DFT results

- Fe-Co compound Fe5Co3 [Im-3m, no. 229], dilute Cu impurity: r2SCAN ΔH_sol(Cu) 0.60 eV, heat of solution of copper at its solubility limit 0.60 eV, volume change per Cu solute atom 0.9 Å³, enthalpy of solution at saturation relative to that from the pure element 0.00 eV
- AlHf2N MAX phase, dilute Cu impurity: r2SCAN ΔH_sol(Cu) 0.67 eV, heat of solution of copper at its solubility limit 1.16 eV, volume change per Cu solute atom -1.6 Å³, enthalpy of solution at saturation relative to that from the pure element 0.49 eV